| formula | symmetry | system | functional | remark | result |
|---|---|---|---|---|---|
| Sr2AgCuBiAs | Cm, monoclinic | - | PET-OMat-S (machine-learned potential) | - | Hill shear modulus 25.95 GPa; Young's modulus (Voigt–Reuss–Hill average) 64.84 GPa; ω_max(Γ) of the simulation cell 193.8 cm⁻¹; ΔE_mix vs. P-6m2 Sr2AgCuAs2 and P-6m2 Sr2AgCuBi2 18.04 meV atom⁻¹; ν_H 0.249; v_L (polycrystal) 3.461 km/s |
| Ca2Rh3AgO8 | R3m | neutral Ca vacancy (6-fold site), 56-atom cell | HSE12s | doubtful: the k-mesh, or the interpolation on it, may be too coarse | calculated widest band gap in the vicinity of the Fermi level 0.843 eV; calculated HOMO-LUMO gap 0.843 eV |
| TaMo7 | R-3m, rhombohedral | W on the Mo site (WMo) (site 2 of 4), site fraction 1/28 | TM | - | density of states within about 0.4 eV of the Fermi energy 0.525 states/eV per atom |
| Ga2Sc3AlN4P2 | Cm, monoclinic | - | PET-OMAD-S (machine-learned potential) | - | average volume per atom 16 Å^3/atom |
| Mg12AuIn3 | P4/mmm, tetragonal | - | hybrid DFT (HSE06) | - | density of states within about 0.4 eV of the Fermi energy 0.381 states/eV per atom |
| SrTa3O6 | R3m, rhombohedral | W on the Ta site (WTa), site fraction 1/15 | DFT-PBEsol | - | energy of substitution 2.0 eV |
| AcFePb2O6 | R3, rhombohedral | Ge on the Pb site (GePb) (site 2 of 2), site fraction 1/6 | optB88-vdW | - | net spin magnetic moment per cell 3 μB; maximum local spin moment 1.047 μB |
| MoIrSi | Pnma | Al substituting for Si, 1 in 8 | MACE-MPA-0 (machine-learned potential) | - | energy of substitution 0.7 eV |
| HfTi2GeO8 | Immm, orthorhombic | - | DFT (r2SCAN) | - | average volume per atom 11 Å^3/atom |
| Zr2PbC MAX phase | - | (11-20) facet, slab thickness = 6.7 Å | PET-MAD-S 1.6 (machine-learned potential) | - | specific surface energy 1.9 J/m2 |
| Pd3NiGa4 | R3, rhombohedral | Zn on the Ga site (ZnGa) (next to 6 Ga, 1 Ni and 6 Pd), Zn doping level: 12.5% | r²SCAN+rVV10 | - | density of states within about 0.4 eV of the Fermi energy 0.374 states/eV per atom |
| BeZnSn2As4 | I-4, tetragonal | (100) facet, slab thickness = 11.4 Å | DFT-PBEsol | - | IP 4.9 eV |
| YNiCu | Pmma, orthorhombic | - | DFT (r2SCAN) | - | density of states within about 0.4 eV of the Fermi energy 0.674 states/eV per atom |
| Rh2CuAl3 | P2/m, monoclinic | - | DFT-PBEsol | doubtful: the cells may differ in a second way, such as a distortion that only some of them made, so their differences needn't come from the stated change | density of states within about 0.4 eV of the Fermi energy 0.385 states/eV per atom |
| AlB2N3 | Pm, monoclinic | neutral B vacancy (VB) (site 1 of 4), supercell size: 48 atoms | r²SCAN+D4 | - | calculated widest band gap in the vicinity of the Fermi level 2.222 eV; calculated HOMO-LUMO gap 1.027 eV |
| GeSi2 | I41/amd | (101) surface, 15.2 Å film, hydrogen-capped | DFT-PBEsol | - | CBM depth below vacuum 3.7 eV |
| CsRbCaCl4 | I4mm, tetragonal | (100) facet, slab thickness = 13.3 Å | DFT (r2SCAN) | - | CBM depth below vacuum 0.9 eV |
| Zr4Mn | I4/m, tetragonal | (100) facet, slab thickness = 11.7 Å | DFT (r2SCAN) | - | work function φ 3.4 eV |
| chalcopyrite CuBSe2 | I-42d, tetragonal | Cl on the Se site (ClSe), site fraction 1/16 | PET-OMat-S (machine-learned potential) | - | energy of substitution 0.3 eV |
| SrMg4Zn | Pmma | - | hybrid DFT (HSE06) | - | density of states within about 0.4 eV of the Fermi energy 0.431 states/eV per atom |
| ScIBr | P2_1/m, monoclinic | two-dimensional crystal, N = 3 layers | HSE06+D3(BJ) | - | calculated band gap E_g 0.0 eV |
| CsAcTe2 | R-3m, rhombohedral | - | DFT (r2SCAN) | - | conduction-band effective mass 0.49 m₀ |
| RbAu2AsS4 | I222, orthorhombic | (100) facet, slab thickness = 9.3 Å | hybrid DFT (HSE06) | - | CBM depth below vacuum 3.9 eV |
| KNaGe2As2 | P3m1, trigonal | - | DFT (r2SCAN) | - | hole conductivity effective mass (directional harmonic mean) 0.318 m₀ |
| GeCr2VSe6 | R3, rhombohedral | - | DFT-PBEsol | - | density of states within about 0.4 eV of the Fermi energy 0.460 states/eV per atom; spin polarisation of the electronic states near the Fermi level 68.59 %; maximum local spin moment 2.802 μB |
| RuO2 | Pa-3 | As substituting for Ru, 1 in 8 | DFT-PBEsol | - | energy of substitution 1.0 eV |
| NbAu | Cmme | (100) surface, 5.4 Å film | SevenNet-l3i5 (machine-learned potential) | doubtful | specific surface energy 1.0 J/m2 |
| Rh (rhodium) | Fm-3m, cubic | substitutional Zn (ZnRh), site fraction 1/27 | optB88-vdW | - | density of states within about 0.4 eV of the Fermi energy 1.441 states/eV per atom |
| Ti5Nb5Mo2 | C2/m, monoclinic | - | DFT (r2SCAN) | - | density of states within about 0.4 eV of the Fermi energy 1.361 states/eV per atom |
| CaTiO3 (calcium titanate) | R-3, rhombohedral | (10-11) facet, slab thickness = 17.4 Å | hybrid DFT (HSE06) | - | mean nearest-neighbour (NN) spacing 1.933 angstrom; geometric slab thickness excluding atomic radii 16.91 angstrom; closest atom–atom distance 1.740 angstrom |
| perovskite YRuO3 | - | - | PBEsol+DMFT | - | largest persistent d-electron local moment in the paramagnet 0.810 μB; largest unscreened (instantaneous) d-shell local moment 1.415 μB; mass enhancement m*/m 3.297 |
| Cu2HfP2 | P-3m1, trigonal | (0001) facet, slab thickness = 12.1 Å | vdW-DF2 | doubtful: it includes the strain energy of another functional's geometry | specific surface energy 0.7 J/m2 |